Simulation summary

Compound & Case & Method & Remark & Result \\
\hline
the reaction Ru(dmbd)(CO)3* → Ru(CO)3* + dmbd* on Ru(10-11) & dmbd: 2,3-dimethylbutadiene & harmonic transition-state theory on r2SCAN+rVV10//rev-vdW-DF2 & the same calculation in rev-vdW-DF2 missed its lab check on barriers; a ligand is bound by another atom than usual; it probably has a faster way to split; only an estimate, as no saddle converged & log₁₀(k_−1/s⁻¹), reverse step, per site with θ = 1 for each reacting adsorbate, T = 300 °C 5.3 \\
Si₂H₆* → 2 SiH₃* on F-precovered Mo(110) (10.7 F/nm²) & 1.12 nm² cell & harmonic transition-state theory on optB88-vdW//rev-vdW-DF2 & the same calculation in rev-vdW-DF2 missed its lab check on clean surfaces' barriers; the layer rearranges into a higher form than its reference, and a lower one may exist; an adsorbed state may be short-lived; the layer has a lower arrangement that the search missed; only an estimate, as no saddle converged; further bonds break past the saddle & log₁₀(k_−1/s⁻¹), reverse step, per site with θ = 1 for each reacting adsorbate, T = 300 °C -15.4 \\
reaction CH3* → CH2* + H* on Al-terminated RuAl(100) precovered with 7.4 CH3 per nm² & 1.07 nm² cell & harmonic transition-state theory on optB88-vdW//rev-vdW-DF2 & the same calculation in rev-vdW-DF2 missed its lab check on clean surfaces' barriers & log₁₀(k_−1/s⁻¹), reverse step, per site with θ = 1 for each reacting adsorbate, T = 300 °C 4.0 \\
dissociation of adsorbed PF into adsorbed F and P on Al/Ir-terminated IrAl(110) & - & harmonic transition-state theory on optB88-vdW//rev-vdW-DF2 & the same calculation in rev-vdW-DF2 missed its lab check on barriers; the saddle has no imaginary mode on a rigid slab; the saddle is mainly another motion than the bond's breaking & log₁₀(k_−1/s⁻¹), reverse step, per site with θ = 1 for each reacting adsorbate, T = 300 °C 10.5 \\
MoF₃* → MoF₂* + F* on the Si-terminated tetragonal MoSi₂(112) surface & - & harmonic transition-state theory on RPBE//rev-vdW-DF2 & the surface itself rearranges; further bonds break past the saddle & log₁₀(k_−1/s⁻¹), reverse step, per site with θ = 1 for each reacting adsorbate, T = 300 °C 9.0 \\
conversion of adsorbed AlH₃ and adsorbed ScI₃ into adsorbed AlH₃I and adsorbed ScI₂ on Al/Sc-terminated Al₃Sc(111) & - & harmonic transition-state theory on rev-vdW-DF2 & this method missed its lab check on barriers; a pose with a barely broken bond is lower; the barrier may be too low, as DFT didn't follow the whole path & log₁₀(k_−1/s⁻¹), reverse step, per site with θ = 1 for each reacting adsorbate, T = 300 °C 12.4 \\
elementary step NH₃* + O* → NH₂* + OH* on Ni(111) & - & harmonic transition-state theory on r2SCAN+rVV10//rev-vdW-DF2 & the same calculation in rev-vdW-DF2 missed its lab check on barriers & log₁₀(k_−1/s⁻¹), reverse step, per site with θ = 1 for each reacting adsorbate, T = 300 °C 6.9 \\
the reaction SiF2I2* → SiFI2* + F* on Si-terminated C49-TiSi2(021) (axes a < c < b) & - & harmonic transition-state theory on RPBE//rev-vdW-DF2 & the path may rise further; only an estimate, as no saddle converged & log₁₀(k_−1/s⁻¹), reverse step, per site with θ = 1 for each reacting adsorbate, T = 300 °C 2.8; log10 of the probability of reaction per surface impingement from the gas at 300 °C -14.2 \\